First-principles data

* Ir(acac)3/O$_{2}$ thermal ALD process for Ir on Ir(111), doses: 10 Pa for 2 s then 100 Pa for 10 s, with 5 s purges, acac: acetylacetonate: a mean-field microkinetic model on optB88-vdW//rev-vdW-DF2 (worse than guessing on published processes) (remark: this model missed its lab check; the model has no sink for the precursor's carbon, so any that stays limits growth; self-limited growth, with solid C favoured) net Ir loading per cycle at T = 200 °C 0.40 atoms/nm²